First-principles data

Within r2SCAN meta-GGA, an O atom (bonded to 2 Ga and 2 Zn; 3.24 Å from the defect) at interstitial H (charge -1; as a hydroxyl; nearest metals Ga at 2.4 Å, Zn at 2.5 Å, Zn at 2.7 Å, Ga at 3.2 Å and Ga at 3.2 Å) in amorphous Ga-Zn-O with Ga:Zn = 2:1 (remark: such values missed their lab check; a learned potential made the glass; metals trap two of the electrons) is found to have a ¹⁷O NMR quadrupolar coupling parameter C_Q of 2.04 MHz and an EFG asymmetry parameter η of 0.73.
Within PBEsol on rescaled r²SCAN geometries, the $\mathrm{B_{i}}$ defect in W (wolfram) (Pm$\bar{3}$n) (preferred site, B with 7 W nearest neighbors, B$_{2}$H$_{6}$ as B source and H$_{2}$ as by-product) (remark: the same calculation in r2SCAN missed its lab check on heats of solution) is found to have a solution energy E$_{sol}$ excluding zero-point energy of 1.86 eV and a solution energy with zero-point vibrational energy (ZPVE) evaluated at the r2SCAN level of 1.55 eV.
Within r²SCAN+rVV10//rev-vdW-DF2, the reaction SiH3CH3* → CH3* + SiH3* on Ni/Si-terminated NiSi(111) precovered with 1.9 (EtCp) per nm² (surface cell area 1.54 nm²) (remark: not checked against measurements) is found to have a reaction energy for separately adsorbed reactants and products of -1.29 eV.
Within r²SCAN on r²SCAN+rVV10 geometries, reacted Al(NMe2)3 (turned into C6H19AlN3 (with H from the slab, on O)) on Si(100)-(2×1), with one OH and one H on each dimer, and every OH on the same side of the row (coverage 0.85 per nm²) (remark: the surface is metastable, as it has a lower form; other products may be lower) is found to have an adsorbate-induced vacuum level shift relative to the adsorbate-free surface of -0.82 eV.
an O vacancy with added H and OH near the interface of HfO2/SiO2 on Si(001) (0.1 Å inside the amorphous SiO$_{2}$ layer from interface 1, the top (001) Si face) was studied in TASK (remark: one site in one model; one charge is only metastable; a lower structure may be missing; the same calculation in HSE06 missed its lab check), where its energy of the +2/+1 charge transition level above the valence-band maximum of silicon equals -0.04 eV, its energy of the +2/0 charge transition level above the valence-band maximum of silicon equals -0.55 eV and its energy of the +1/0 charge transition level above the valence-band maximum of silicon equals -1.06 eV.
Brittle cleavage parallel to the (110) crystallographic plane of TiSi$_{2}$ (titanium disilicide) (Cmcm) (C49 phase in the a < c < b setting, cut between layers 0.70 Å apart, Ti termination on both surfaces) was studied in r²SCAN+rVV10 on r²SCAN geometries (remark: not checked against measurements; r2SCAN probably overstates the clean faces' magnetism), where its relaxed W$_{sep}$ (1×1 cell, total for the two surfaces) equals 4.38 J m⁻², its rigid W$_{sep}$ (both faces together, unrelaxed) equals 4.80 J m⁻² and its maximum traction under rigid separation (estimated at the r2SCAN peak-traction opening) equals 29.8 GPa.
Within rev-vdW-DF2, SiH3 adsorbed on Ru/Si-terminated CsCl-type RuSi(110) precovered with 13.4 O per nm² (0.97 nm² cell) (remark: the surface itself rearranges; the layer rearranges into a lower form than its reference; the layer has a lower arrangement that the search missed; may include a further rebuilding of the surface) is found to have a shortest adsorbate-surface Si-Si bond length of 2.35 Å and an adsorbate Si–H bond length of 1.49 Å.
An O atom (neighbours Zn at 1.93 Å (which has 4 O), In at 2.07 Å (6 O), In at 2.10 Å (5 O)) in amorphous In-Zn oxide (In:Zn = 5:1) (defect-free, quenched sample 6, 1 eV broadening, energy scale calibrated to ZnO's measured peak) was studied in LAK with a full core hole on r²SCAN geometries (remark: not checked against measurements; a learned potential made the glass), where its O K-edge XANES peak height (absolute cross section, peak 1 of 4) equals 0.88 Mb, its O K-edge absorption cross section at the 2nd of 4 peaks equals 0.65 Mb, its O K-edge absorption cross section at the 3rd of 4 peaks equals 0.60 Mb and its σ$_{abs}$ at the 4th of 4 O K-edge maxima equals 0.37 Mb.